First-principles data

r2SCAN+rVV10 gives dicobalt hexacarbonyl tert-butylacetylene adsorbed on bare Rh(111) (non-dissociative adsorption, θ = 1.01 nm⁻²) (remark: at best metastable, as a reacted form is lower in r2SCAN+rVV10) a shortest bond from adsorbate O to surface Rh of 2.19 angstrom, a shortest bond from adsorbate C to surface Rh of 1.93 angstrom, a largest change in Co-Co bond length on adsorption of 0.203 angstrom, a largest change in Co-C bond length on adsorption of 0.177 angstrom and a largest change in C-O bond length on adsorption of 0.089 angstrom.